DFT results

crystal  system  method  remark  Hirshfeld moment on Co [μ_B]  net spin moment [μ_B]
one cobalt atom on an unsupported 1T-phase HfSe$_{2}$ monolayer with one selenium vacancy on the upper side  adatom arriving from the upper side, at its relaxed position  r²SCAN+rVV10  the spin state depends on the k-mesh  2.00  1
one Co adatom on free-standing monolayer 1T-PtSe$_{2}$ with one Pt vacancy  TS for passing through the sheet  r²SCAN+rVV10  the spin state depends on the k-mesh  2.17  3
one Co atom on suspended single-layer 1T-TiS$_{2}$ with a closest-spaced pair of V_S, one per face  TS for passing through the sheet  r²SCAN+rVV10  the spin state depends on the k-mesh  1.88  2
one Co atom on free-standing monolayer 1T-ZrS2 with one S vacancy in the upper face  where it lands from below  r²SCAN+rVV10  the spin state depends on the k-mesh  0.32  1